Simulation summary

crystal & space group & system & functional & remark & result \\
\hline
MnAu$_3$ & - & slab cut parallel to the (100) plane, ca. 8 Å thick, outermost gold exchanged for copper & HSE12s & - & average DOS within approximately ±0.2 eV of the Fermi level 0.357 states/eV per atom; spin polarisation of the electronic states near the Fermi level -19.70 %; largest atomic spin magnetic moment 4.660 μB \\
Ca3Pd2Ag & P4/mmm & (110) surface, 10.0 Å film & DFT-PBEsol & doubtful & work function φ 2.94 eV \\
TiNbAlC & P-3m1 & Hf substituting for Ti, 1 in 8 & DFT (r2SCAN) & - & average DOS within approximately ±0.4 eV of the Fermi level 0.327 states/eV per atom \\
Sr$_3$Ni$_3$Ga$_4$ & R3m & - & DFT-PBEsol & - & average DOS within approximately ±0.2 eV of the Fermi level 0.391 states/eV per atom; arithmetic mean of the Voigt and Reuss shear moduli 30.86 GPa; Hill Young's modulus E$_H$ 80.04 GPa; elastic tensor component C$_{11}$ 110.7 GPa; elastic tensor component C$_{12}$ 46.30 GPa; elastic tensor component C$_{13}$ 46.43 GPa \\
RuIr3Co & - & (001) film, about 10 Å thick (on the ordered crystal's own axes), with Ni for the outermost Ir & DFT (r2SCAN) & doubtful & work function φ 4.78 eV \\
Si$_8$Ge$_5$CSn$_2$ & Pm & - & DFT (r2SCAN) & - & ΔE$_f$ 0.23 eV per atom \\
P$_2$WO$_8$ & C2/m & - & GW (G0W0 from r2SCAN) & - & calculated largest spacing between adjacent energy levels near the Fermi level 4.580 eV; calculated HOMO-LUMO energy gap ΔE$_{HL}$ 4.580 eV \\
PbSnS$_2$ & P$\bar{1}$ & Ga$_{\mathrm{Sn}}$ center, on 1 of 8 sublattice sites & DFT-PBEsol & doubtful & substitution energy E$_{sub}$ 0.45 eV \\
AgZn$_2$AlSe$_4$ & I$\bar{4}$2m & (100) surface, film thickness 11.5 Å & vdW-DF-cx & doubtful: it includes the strain energy of another functional's geometry & surface energy σ 0.82 J/m² \\
SnGe$_4$SiN$_8$ & I$\bar{4}$ & neutral V$_{\mathrm{N}}$ center (next to 2 Ge and 1 Si), 28-atom cell, μ$_i$ = μ$_i$(pure element) & r2SCAN+D3(BJ)-ATM & - & formation energy 3.55 eV \\
La$_9$Co$_2$NiBi$_3$ & P$\bar{3}$m1 & - & N12 & doubtful: it includes the strain energy of another functional's geometry & ΔE$_f$ -0.47 eV per atom \\
NbNiGe & Pnma & (100) surface, film thickness 9.4 Å & r2SCAN+rVV10 & - & average DOS within approximately ±0.2 eV of the Fermi level 0.872 states/eV per atom \\